Within rev-vdW-DF2//r²SCAN+rVV10, bis(cyclopentadienyl)dimethylhafnium adsorbed on a full inhibitor layer of 3-hexyne (bound by hexyne → C6H9* + ½ H2; 3.4 per nm²) on clean tungsten (110) surface (1.48 nm² periodic slab model) (remark: not checked against measurements) is found to have a molecular adsorption energy (negative if bound) of -0.52 eV. a single gas-phase pair of neutral Al and Cr atoms (lowest state found, referenced to the free atoms) was studied in scalar-relativistic ωB97M-V (remark: not checked against measurements), where its interaction energy (1.6 Å apart) equals 5.484 eV, its interaction energy (1.8 Å apart) equals 2.306 eV, its interaction energy (2 Å apart) equals 0.469 eV, its interaction energy (2.2 Å apart) equals -0.665 eV and its interaction energy (2.4 Å apart) equals -1.165 eV. Within transition-state theory on HSE06-D3(BJ)//r²SCAN+rVV10, tetrakis(ethylmethylamido)hafnium adsorbed on monoclinic ZrO2(-111), hydroxylated (4.5 bridging OH per nm²) (1.33 nm² periodic slab model) (remark: not checked against measurements; includes a rearrangement of the surface) is found to have a Arrhenius activation energy of molecular desorption (250 °C) of 2.45 eV, a log10 of the rate constant of molecular desorption in s⁻¹ (150 °C) of -4.5, a log10 of the rate constant of molecular desorption in s⁻¹ (250 °C) of 1.1, a log10 of the rate constant of molecular desorption in s⁻¹ (350 °C) of 4.9 and a log10 of the rate constant of molecular desorption in s⁻¹ (450 °C) of 7.6. Within PBEsol ΔSCF on r²SCAN+rVV10 geometries, a C atom (in C4H10Ga; bonded to 2 H, C and Ga, and to Mo of the surface) of reacted GaEt3 (split into C4H10Ga (on Mo) and C2H5 (on Mo)) on adsorbate-free Mo(110) (at a coverage of 0.89/nm²) (remark: its lab check passed, but had no case like this; other products may be lower) is found to have a core-level C 1s binding energy (from the Fermi level, calibrated to one measured line) of 283.83 eV. Within scalar-relativistic r²SCAN, a single gas-phase pair of neutral Ar and Fe atoms (lowest state found, referenced to the free atoms) (remark: not checked against measurements) is found to have an interaction energy (0.2 Å apart) of 8920.0 eV, an interaction energy (0.25 Å apart) of 5582.8 eV, an interaction energy (0.3 Å apart) of 3646.9 eV, an interaction energy (0.35 Å apart) of 2452.5 eV, an interaction energy (0.4 Å apart) of 1701.8 eV and an interaction energy (0.45 Å apart) of 1223.1 eV. the reaction tmm* + O* → CH2C(CH)CH2* + OH* on Ru(0001) (tmm: trimethylenemethane) was studied in harmonic transition-state theory on r²SCAN+rVV10//rev-vdW-DF2 (remark: the same calculation in rev-vdW-DF2 missed its lab check on barriers), where its log10 of the forward rate constant in s⁻¹ (200 °C, per site at unit coverages) equals -5.8, its log10 of the forward rate constant in s⁻¹ (300 °C, per site at unit coverages) equals -2.5, its log10 of the forward rate constant in s⁻¹ (400 °C, per site at unit coverages) equals -0.1 and its log10 of the backward rate constant in s⁻¹ (300 °C, per site at unit coverages) equals 4.7. The etch step (*O)3SiF + H2O(g) → (*O)2SiF(OH) + *OH (H2O breaking the Si-O back bond) on OH-covered SiO2 (101) surface (α-cristobalite model) with 4.9 (Si-O)3Si-OH groups per nm² (in-plane supercell area: 1.63 nm2) was studied in ωB97M-V//r²SCAN+rVV10 (remark: not checked against measurements), where its adsorption energy before reaction (negative if bound) equals -0.63 eV, its reaction energy (from the separated reactants to the product) equals 0.45 eV and its reaction energy (from the separated reactants to the product, at the best site found) equals -0.15 eV. Within DFT (r2SCAN), an O atom (bonded to 2 In and 2 Zn; to 1 In and 3 Zn without the defect; 3.02 Å from the defect) at interstitial H (charge -1; as H on metal; nearest metals Zn at 1.6 Å, Zn at 1.7 Å, Ga at 3.7 Å, In at 3.8 Å and Zn at 3.9 Å) in low-density amorphous InGaZnO4 (4.75 g/cm³) (remark: not checked against measurements; a learned potential made the glass; usually not the lowest form at this charge; includes a lasting rearrangement of the glass; without the cell's charged background, about 0.2 eV higher per unit of positive charge; with the core hole its sign may differ) is found to have an initial-state O 1s binding-energy shift (relative to its element's mean in the defect-free film) of 0.13 eV and an initial-state O 1s binding-energy shift (relative to the same atom without the defect) of 0.23 eV. the step in which adsorbed CHNC and adsorbed O react to give adsorbed CNC and adsorbed OH on Co(0001) was studied in harmonic transition-state theory on RPBE//rev-vdW-DF2, where its log10 of the forward rate constant in s⁻¹ (200 °C, per site at unit coverages) equals 0.5, its log10 of the forward rate constant in s⁻¹ (300 °C, per site at unit coverages) equals 2.7, its log10 of the forward rate constant in s⁻¹ (400 °C, per site at unit coverages) equals 4.3 and its log10 of the backward rate constant in s⁻¹ (300 °C, per site at unit coverages) equals 5.8. Within G₀W₀@r²SCAN + r²SCAN relaxation energies, the point defect Ni_{Ba} in tetragonal BaTiO3 (P4mm) (remark: the perfect host is probably unstable at 0 K; less sure for a partly filled d or f shell; the host's gap is unsure; a doubtful quasiparticle; not converged with the cell's size; not checked against measurements) is found to have a transition level above valence band (+1/0) of 1.56 eV. An O atom (bonded to 2 In and 1 Zn; 1.76 Å from the defect) at interstitial H (charge -1; as a hydroxyl; nearest metals Zn at 2.5 Å, Zn at 2.5 Å, In at 2.6 Å, In at 2.9 Å and In at 3.0 Å) in amorphous oxide with a metal composition of In:Ga:Zn = 4:2:3 was studied in LAK on r²SCAN geometries (remark: such values missed their lab check; a learned potential made the glass; it may ionize in a larger cell; metals trap two of the electrons, and in HSE06 such forms are almost never as stable as charge +1), where its quadrupole coupling C_Q of ¹⁷O equals 3.00 MHz. Within DD-PBE0 on HSE06 geometries, the Mg_{Zn}-V_{Zn} complex in wurtzite ZnO (P63mc) (charge 0, spin 1, about C1 symmetry, nucleus: Zn with 4 O at 1.93 to 2.01 Å, 2.01 Å from the atom with the most spin) is found to have a quadrupole coupling eQVzz/h of ⁶⁷Zn of 16.3 MHz and a net spin on the atom (in its Voronoi cell) of 0.009 electrons. CFC(O)O adsorbed on the Ir (111) facet was studied in rev-vdW-DF2, where its net Bader charge on the adsorbate equals -0.75 e, its work function change on adsorption (one adsorbate per 1.03 nm²) equals 0.90 eV and its highest harmonic wavenumber of the adsorbate equals 1692 cm-1. orthorhombic Hf2CuSi4 (Cmcm) (r²SCAN meta-GGA geometry, axes labelled b, a, c from longest to shortest) was studied in LAK, where its mean Fermi velocity equals 6.11 ×10⁵ m/s. An H atom (neighbours Ga at 1.55 Å (which has 4 O); nearest O at 2.53 and 2.54 Å; H at 2.02 Å) at an O vacancy holding two H (charge 0; as two H on metals; the missing O was bonded to 1 In and 2 Ga; nearest metals Ga at 1.9 Å, Ga at 2.0 Å, In at 2.3 Å, In at 3.2 Å and Ga at 3.2 Å) in amorphous indium gallium oxide with an atomic In:Ga ratio of 3:1 was studied in HSE06 on r²SCAN geometries (remark: such values missed their lab check, which had only other elements; a learned potential made the glass), where its quadrupole coupling C_Q of ²H equals 0.077 MHz and its field-gradient asymmetry η equals 0.08. The point defect C_{O} in α-Al2O3 (charge +3, spin 1/2, about C1 symmetry, nucleus: O with 1 C at 1.43 Å and 3 Al at 1.95 to 2.07 Å, 1.43 Å from the atom with the most spin) was studied in hybrid DFT (HSE06), where its isotropic ¹⁷O hyperfine coupling a equals -8.48 MHz, its axial ¹⁷O hyperfine coupling b (A∥ = a + 2b) equals -12.9 MHz, its quadrupole coupling eQVzz/h of ¹⁷O equals -7.69 MHz, its field-gradient asymmetry η equals 0.23, its net spin on the atom (in its Voronoi cell) equals 0.067 electrons and its net s spin on the atom (in its PAW sphere) equals 0.001 electrons. Within r²SCAN + transition-state theory with a kT/h prefactor, near-interface oxygen vacancy in a-Al2O3/a-SiO2 (2.6 Å into the amorphous Al2O3 from interface 1, total charge +1, reaction: H in the O vacancy → the vacancy + H on a nearby anion) (remark: one path at one site in one model; not checked against measurements) is found to have a log10 of the zero-point-corrected forward rate per second (at 125 °C) of -31.5 and a log10 of the zero-point-corrected forward rate per second (at 400 °C) of -13.2. cerium-doped tetragonal ZrO2 (P42/nmc) at 12.5% cation substitution, dopants stacked in consecutive adjacent cation planes normal to the polar structure's b axis (σ = 0, Zr28Ce4O64 supercell) was studied in hybrid DFT (HSE06) (remark: not checked against measurements), where its mean optical permittivity equals 4.86. interstitial H in amorphous In-Ga-Zn oxide (In:Ga:Zn = 10:1:1) (mean over sites) was studied in HSE06 (relaxed in HSE06) + transition-state theory with r²SCAN prefactors (remark: a learned potential made the glass; not checked against measurements), where its log10 of the lowest-barrier hop's rate per second (charge +1, the proton moves to another O, at 100 °C) equals 4.9, its log10 of the lowest-barrier hop's rate per second (charge +1, the proton moves to another O, at 250 °C) equals 7.2 and its log10 of the lowest-barrier hop's rate per second (charge +1, the proton moves to another O, at 400 °C) equals 8.5. Within r²SCAN+rVV10, cubic zinc-blende GaN with 16.7% of the cations substituted by Ca and 16.7% by Si (stress-free, Ga32Ca8Si8N48 SQS supercell, one configuration) is found to have a volume per cation site of 23.55 Å³. Within scalar-relativistic r²SCAN, a single gas-phase pair of neutral K and Kr atoms (putative electronic ground state) is found to have a highest occupied orbital energy (0.25 Å apart) of -3.36 eV, a highest occupied orbital energy (0.3 Å apart) of -3.09 eV, a highest occupied orbital energy (0.35 Å apart) of -2.89 eV, a highest occupied orbital energy (0.4 Å apart) of -2.88 eV, a highest occupied orbital energy (0.45 Å apart) of -4.97 eV and a highest occupied orbital energy (0.5 Å apart) of -4.43 eV. the Σ9 (771)/(-5-57)[1-10] asymmetric tilt grain boundary in rock-salt TiN was studied in RPBE (remark: not checked against measurements; a lower structure may exist), where its work of separation equals 2.84 J/m². The etch step (*Si)2(*SiF)Si• + C2F6(g) → (*Si)2(*SiF)SiF + CF3(CF2)(g) (the dangling bond taking F from C2F6) on Si(100)-(2×1), with one F on each dimer atom (1.18 nm² cell) was studied in r²SCAN+rVV10, where its length of the new Si-F bond in the product equals 1.60 Å. Within HSE06//r²SCAN+rVV10, the (0001) surface of 4H-polytype SiC after F displaces 1.0 OH per nm² from an adlayer of one OH on each top Si (in-plane supercell area: 0.98 nm2) (remark: on the hexagonally stacked one of this polytype's two terraces; r2SCAN+rVV10 missed its lab check on level shifts; the starting surface has a lower form) is found to have a highest occupied level of the slab's upper half (relative to vacuum) of -6.55 eV and a lowest unoccupied level of the slab's upper half (relative to vacuum) of -3.03 eV. the fcc Cu Σ17(410)[001] STGB with a solute P atom (Γ = 1/0.79 atoms/nm²) was studied in RPBE (remark: only its sign in r2SCAN was checked against measurements), where its Rice-Wang change in the work of separation per solute atom (negative if embrittling) (solute at its most stable site on either fracture surface) equals -0.66 eV. the reactant complex of the gas-phase reaction MoH2Cp2 + SiCl(OSiH3)3 → MoH2CpCl + Si(OSiH3)3(cyclo[CHCHCHCHCH]) (singlet; second reactant: a molecular model of a chloride; surface modeled: silica) was studied in PW6B95-D3(BJ)//ωB97X-D3(BJ) (remark: not checked against measurements), where its enthalpy at 298 K relative to the separated reactants equals -38.8 kJ/mol. Within DFT (r2SCAN), a Si dangling bond (backed by two C and one N) near the interface of nitrided SiO2 on 4H-SiC(11-20) (0.6 Å into the 4H-SiC from interface 2, total charge +1, reaction: Si-H + H in a bond of the channel → bare Si + H2) (remark: one path at one site in one model; the bonds that change differ from those named; only H's modes are counted; the same calculation in HSE06 missed its lab check) is found to have a zero-point correction to the forward barrier (with hydrogen) of -0.112 eV, a zero-point correction to the forward barrier (with deuterium) of -0.079 eV, a zero-point correction to the reverse barrier (with hydrogen) of -0.007 eV, a zero-point correction to the reverse barrier (with deuterium) of -0.005 eV, a zero-point correction to the reaction energy (with hydrogen) of -0.104 eV and a zero-point correction to the reaction energy (with deuterium) of -0.074 eV. Within PBE0-D3(BJ)//ωB97X-D3(BJ), gaseous As(SH) (name: (sulfanyl)arsenic) (remark: the singlet is spin-contaminated, so the true gap is probably about twice this) is found to have an electronic energy of the singlet relative to the triplet of 0.20 eV. Within LAK on r²SCAN geometries, a Zn atom (bonded to 4 O; 2.49 Å from the defect) at interstitial H (charge +1; as a hydroxyl; nearest metals Zn at 2.3 Å, Zn at 2.4 Å, Ga at 2.5 Å, Zn at 2.5 Å and Zn at 2.6 Å) in amorphous gallium zinc oxide with an atomic Ga:Zn ratio of 1:2 (remark: such values missed their lab check; a learned potential made the glass) is found to have a quadrupole coupling C_Q of ⁶⁷Zn of 21.3 MHz. Within RPBE//rev-vdW-DF2, Si2Cl6* on Si-terminated CoSi2(111) (remark: the same calculation in rev-vdW-DF2 missed its lab check) is found to have an adsorption energy (negative if bound) of 0.37 eV and a formation energy (against HCl(g), SiH4(g) and H2(g)) of -3.64 eV. a single gas-phase pair of neutral Ga and Kr atoms (lowest state found, referenced to the free atoms) was studied in scalar-relativistic ωB97M-V (remark: not checked against measurements), where its interaction energy (0.25 Å apart) equals 11294.9 eV, its interaction energy (0.3 Å apart) equals 7327.8 eV, its interaction energy (0.35 Å apart) equals 4878.1 eV, its interaction energy (0.4 Å apart) equals 3409.0 eV, its interaction energy (0.45 Å apart) equals 2441.8 eV and its interaction energy (0.5 Å apart) equals 1779.9 eV. an unsupported (010) thin film of polar orthorhombic HfO2 (space group Pmn21) with a thickness of 4 metal-atom layers (pristine surface, indexed using lattice parameters 3.4, 5.1 and 3.8 Å) was studied in r²SCAN+rVV10 (remark: not checked against measurements), where its effective coordination number in cation layer 1 (counted from the surface, mean of both faces) equals 5.1 and its effective coordination number in cation layer 2 (counted from the surface, mean of both faces) equals 6.1.